SCAN predicts that YScCuNi (space group F-43m) (on the lattice of YScIrNi) has a net magnetic moment of 0.0 μB/atom. PBEsol+SOC predicts that MgHfCoGa (space group F-43m, #216) (on the lattice of MgHfRhGa) has a net magnetic moment of 0.1 μB/atom. r²SCAN gives CaMnBr5Cl (space group P1, #1) a net magnetic moment of 0.4 μB/atom. PBEsol+SOC gives FePt2Hg (space group P4/mmm, #123) a net magnetic moment of 0.9 μB/atom.